DFT results

GGA-PBEsol gives Ta4Co3Ir3Al6 (Fmm2, #42) (Fmm2-ordered, unlike-pair fraction 50%) an enthalpy of formation of -0.34 eV per atom.
RPA@r2SCAN gives Li2ZnSi (F-43m) an enthalpy of formation of -0.27 eV per atom.